Simulation summary

Crystal & Space group & Theory & Rigidity modulus [GPa] & Tensile modulus [GPa] \\
\hline
BaS8 & P2/c & DFT (r2SCAN) & 5 & 14 \\
BiTl & P3m1 & r2SCAN+rVV10 & 7 & 20 \\
W₅Se₄S₆ & R3m & r2SCAN+D4 & 39 & 94 \\
Tl₂OsPr₅ & Pbam & DFT (r2SCAN) & 20 & 53 \\
Pb₂In₈Mg & I4/mmm & DFT (PBEsol) & 7 & 21 \\
V₂H (divanadium hydride) & P4₂/mnm & DFT (r2SCAN) & 63 & 172 \\
brownmillerite-type Co₂La₂O₅ & - & r2SCAN+U & 38 & 104 \\
Y₃LaBaSi₃O₁₃ & P6₃ & DFT (r2SCAN) & 64 & 165 \\
GaAl2N3 & Pnnm & DFT (r2SCAN) & 119 & 297 \\
InAlP2 & P-4m2 & r2SCAN+rVV10 & 41 & 106 \\
UTl₆O₁₂ & R3̄ & DFT (r2SCAN) & 35 & 96 \\
InAc₂N₃ & Pnma & DFT (r2SCAN) & 57 & 146 \\
W₂TaTlSe₆ & P6̄2m & r2SCAN+rVV10 & 28 & 70 \\
Pd₁₆B₃ & C2/c & DFT (r2SCAN) & 44 & 122 \\
Al₂NbTaHf₄ & Amm2 & DFT (r2SCAN) & 52 & 138 \\
Ir₂RhNi₂ & C2/m & DFT (r2SCAN) & 146 & 373 \\
Ag2Ni3Mn3FePd(AsO4)2(PO4)4 & C2 & r2SCAN+U & 45 & 120 \\
Be₂Pt₂Ca & I4/mmm & DFT (r2SCAN) & 64.4 & 157 \\
InSb₂Se₄I & C2/m & DFT (r2SCAN) & 6 & 16 \\
Co3Mn7O11 & P1 & r2SCAN+U & 56 & 148 \\
RhPS & R3 & r2SCAN+rVV10 & 116 & 286 \\
CdBa₄Sb₃O₁₂ & Im3̄m & DFT (PBEsol) & 73 & 186 \\
BeNiSi & Pnma & DFT (r2SCAN) & 97.3 & 247 \\
Y2Zn17 & R-3m & DFT (r2SCAN) & 63 & 154 \\
Cd₂CuZr₆ & P6̄2m & DFT (PBEsol) & 29 & 80 \\
MoWO₆ & Pc & r2SCAN+U & 30 & 71 \\
Cu₄Te₅Se & Pmmn & DFT (r2SCAN) & 14 & 38 \\
In6Ga4Te25 & I-4 & r2SCAN+rVV10 & 18 & 43 \\
SnGa₄Te₉ & P4 & r2SCAN+rVV10 & 19 & 46 \\
In5SbTe4 & I4/mmm & r2SCAN+rVV10 & 23 & 60 \\
CsBaP & P4/nmm & r2SCAN+rVV10 & 6 & 17 \\
Ga₂In₄Sr₃As₆ & C2/c & DFT (r2SCAN) & 35 & 87 \\